Task: estimate the HSE06 result for LiPt2Se3 (P-3m1).
Answer: calculated least direct gap 1.16 eV

Q: What does HSE06 give for Cu2SiSe2S (Cc)?
A: The calculated least direct gap is 1.84 eV and the density is 4.77 g/cm³.

Task: estimate the HSEsol result for GeCl4 (P21/c).
Answer: calculated least direct gap 5.89 eV, density 2.02 g/cm³ and energy above competing phases -331 meV/atom

Task: estimate the HSE06 result for Li2VCl4 (Cmmm).
Answer: calculated least direct gap 4.47 eV

Q: What does HSE06 give for CaLu2O4 (R-3m)?
A: The calculated least direct gap is 5.64 eV.

Q: What does HSE06 give for MgCr3O4 (P-43n)?
A: The calculated least direct gap is 3.28 eV, the density is 4.70 g/cm³ and the energy above competing phases is 114 meV/atom.

Task: estimate the HSE06 result for CsCdAsS3 (Ama2).
Answer: calculated least direct gap 3.41 eV

Task: estimate the PBE result for CsLaAlAsTe2 (Cmcm).
Answer: calculated least direct gap 0.91 eV

Task: estimate the HSE06 result for AgCu(NO2)2 (C2/m).
Answer: calculated least direct gap 2.31 eV

Q: What does HSEsol give for CsCu3S2 (P-3m1)?
A: The calculated least direct gap is 2.95 eV, the density is 3.96 g/cm³ and the energy above competing phases is -27 meV/atom.

Q: What does HSEsol give for Ti3Se3SCl4 (P1)?
A: The calculated least direct gap is 0.90 eV, the density is 3.53 g/cm³ and the energy above competing phases is 48 meV/atom.

Task: estimate the HSE06 result for Cs3TaS4 (Cmc2_1).
Answer: calculated least direct gap 3.81 eV